First-principles data

Task: estimate the transition-state theory on ωB97M-V//r2SCAN+rVV10 result for bis(ethylcyclopentadienyl)ruthenium adsorbed on a full inhibitor layer of (diethylamino)trimethylsilane (bound by SiMe3(NEt2) + H* → SiC3H9* + C4H11N; 0.7 per nm²) on methylated amorphous SiO2 (a model of SiOCH), with 2.8 Si-CH3 and 1.4 OH per nm² (1.45 nm² cell, gas at 10 Pa) (remark: not checked against measurements; one patch of a glass that a learned potential made; the slab may have a lower form; with estimated vibrations).
Answer: log10 of the equilibrium fractional coverage by the intact molecule at 250 °C, ignoring reactions -6.8

Q: What does transition-state theory on rev-vdW-DF2//r2SCAN+rVV10 give for butylamine adsorbed on clean (111) facet of Cu (cell footprint 0.88 nm², gas pressure set to 10 Pa) (remark: this method missed its lab check on desorption)?
A: The log10 of the equilibrium fractional coverage by the intact molecule at 250 °C, ignoring reactions is -4.3.

Task: estimate the transition-state theory on r2SCAN+rVV10 result for Mo(CO)6 adsorbed on a full inhibitor layer of butanoic acid (bound by nPrCOOH → C4H7O* + O* + ½ H2; 3.9 per nm²) on clean (110) facet of Mo (cell footprint 1.54 nm², gas pressure set to 10 Pa) (remark: not checked against measurements; with estimated vibrations).
Answer: log10 of the equilibrium fractional coverage by the intact molecule at 250 °C, ignoring reactions -8.6

Q: What does transition-state theory on r2SCAN+rVV10 give for tetrakis(ethylmethylamido)hafnium adsorbed on clean (0001) facet of Ru (cell footprint 1.01 nm², gas pressure set to 10 Pa) (remark: crowded by its periodic images)?
A: The log10 of the equilibrium fractional coverage by the intact molecule at 250 °C, ignoring reactions is 0.0.

Task: estimate the transition-state theory on rev-vdW-DF2//r2SCAN+rVV10 result for MoO2Cl2 adsorbed on a full inhibitor layer of bis(dimethylamino)dimethylsilane (bound by SiMe2(NMe2)2 + H* → SiC4H12N* + C2H7N; 2.0 per nm²), less one molecule per cell, on amorphous TiO$_{2}$ surface bearing 4.1 OH groups per nm² (cell footprint 1.46 nm², gas pressure set to 10 Pa) (remark: not checked against measurements; one patch of a glass that a learned potential made; with estimated vibrations).
Answer: log10 of the equilibrium fractional coverage by the intact molecule at 400 °C, ignoring reactions -7.1

Task: estimate the transition-state theory on optB88-vdW//r2SCAN+rVV10 result for HfCl4 adsorbed on a full inhibitor layer of trimethoxy(phenyl)silane (bound by SiPh(OMe)3 → SiC9H13O3* + ½ H2; 1.3 per nm²), less one molecule per cell, on clean (110) facet of W (cell footprint 1.48 nm², gas pressure set to 10 Pa) (remark: not checked against measurements; with estimated vibrations).
Answer: log10 of the equilibrium fractional coverage by the intact molecule at 250 °C, ignoring reactions 0.0

Task: estimate the transition-state theory on ωB97M-V//r2SCAN+rVV10 result for bis(2,4-dimethylpentadienyl)ruthenium adsorbed on β-Si$_{3}$N$_{4}$(0001) surface terminated with 6.0 OH nm⁻² and 6.0 NH nm⁻² (cell footprint 1.50 nm², gas pressure set to 10 Pa) (remark: not checked against measurements; the slab has a lower form).
Answer: log10 of the equilibrium fractional coverage by the intact molecule at 250 °C, ignoring reactions -5.2

Task: estimate the transition-state theory on HSE06-D3(BJ)//r2SCAN+rVV10 result for W(CO)6 adsorbed on amorphous Al$_{2}$O$_{3}$ surface bearing 7.2 OH groups per nm² (cell footprint 1.11 nm², gas pressure set to 10 Pa) (remark: not checked against measurements; includes a surface proton's move; one patch of a glass that a learned potential made; the slab has a lower form).
Answer: log10 of the equilibrium fractional coverage by the intact molecule at 250 °C, ignoring reactions -5.6

Task: estimate the transition-state theory on optB88-vdW//r2SCAN+rVV10 result for methoxo(methyl)bis(methylcyclopentadienyl)hafnium adsorbed on a full inhibitor layer of (dimethylamino)trimethylsilane (bound by SiMe3(NMe2) + H* → SiC3H9* + C2H7N; 2.5 per nm²), less one molecule per cell, on amorphous HfO$_{2}$ surface bearing 6.7 OH groups per nm² (cell footprint 1.19 nm², gas pressure set to 10 Pa) (remark: not checked against measurements; one patch of a glass that a learned potential made; with estimated vibrations).
Answer: log10 of the equilibrium fractional coverage by the intact molecule at 250 °C, ignoring reactions -2.1

Task: estimate the transition-state theory on r2SCAN+rVV10 result for bis(ethylcyclopentadienyl)ruthenium adsorbed on a full inhibitor layer of butylphosphonic acid (bound by BuPO3H2 → PC4H10O3* + ½ H2; 5.6 per nm²) on bare (100) face of TiN (cell footprint 1.78 nm², gas pressure set to 10 Pa) (remark: not checked against measurements; its electronic state is in doubt; with estimated vibrations).
Answer: log10 of the equilibrium fractional coverage by the intact molecule at 250 °C, ignoring reactions -10.8

Task: estimate the transition-state theory on rev-vdW-DF2//r2SCAN+rVV10 result for HfCl4 adsorbed on a full inhibitor layer of bis(dimethylamino)dimethylsilane (bound by SiMe2(NMe2)2 → SiC4H12N* + C2H6N*; 1.3 per nm²) on bare TiSi$_{2}$ (C54) (001) (cell footprint 1.57 nm², gas pressure set to 10 Pa) (remark: not checked against measurements; it binds more strongly between the inhibitors; the slab has a lower form; with estimated vibrations).
Answer: log10 of the equilibrium fractional coverage by the intact molecule at 250 °C, ignoring reactions -11.6

Q: What does transition-state theory on r2SCAN+rVV10 give for bis(ethylcyclopentadienyl)ruthenium adsorbed on a full inhibitor layer of butylphosphonic acid (bound by BuPO3H2 + OH* → PC4H10O3* + H2O; 1.4 per nm²) on OH-terminated a-WO$_{3}$ (4.1 OH/nm²) as a model for tungsten native oxide (cell footprint 1.46 nm², gas pressure set to 10 Pa) (remark: not checked against measurements; its electronic state is in doubt; one patch of a glass that a learned potential made; with estimated vibrations)?
A: The log10 of the equilibrium fractional coverage by the intact molecule at 250 °C, ignoring reactions is -5.0.